Simulation summary

amorphous InGaZnO$_4$ quenched at 3 K/ps, In atom (with a share of the trapped electrons; neighbours O at 2.09, 2.20, 2.37 and 2.59 Å; nearest metal Ga at 2.75 Å; 2.71 Å from the defect) at interstitial H (charge -1; as a hydroxyl; nearest metals Zn at 2.2 Å, In at 2.6 Å, Ga at 2.6 Å, In at 2.7 Å and In at 2.8 Å) by r2SCAN meta-GGA (remark: such values missed their lab check, which had only other elements; a learned potential made the glass; metals trap two of the electrons, and in HSE06 such forms are almost never as stable as charge +1; includes a lasting rearrangement of the glass) => ¹¹⁵In nuclear quadrupole coupling constant (C_Q) -420 MHz, asymmetry parameter η of the electric field gradient tensor 0.77